HSE06 hybrid DFT gives the (010) facet of RuB [Immm] (9.8 Å thick) an electronic density of states near the Fermi level (within about 0.2 eV) of 0.280 states/eV per atom.